Simulation summary

[r2SCAN shifted to the HSE06 gap] CaCuN (space group P4₂/mmc, no. 131): refractive index at long wavelengths = 2.84, electronic permittivity = 8.04, refractive index at 589 nm = 3.17, birefringence at long wavelengths = 0.425, birefringence at 589 nm = 0.503, onset of direct absorption at 1 per μm = 1.45 eV
[r²SCAN] Ti₄Nb₃Sn (space group P4/mmm, no. 123): elastic constant (C11) = 178 GPa, elastic constant (C12) = 89.6 GPa, elastic constant (C13) = 107 GPa, elastic constant (C33) = 160 GPa, elastic constant (C44) = 64.9 GPa, elastic constant (C66) = 33.9 GPa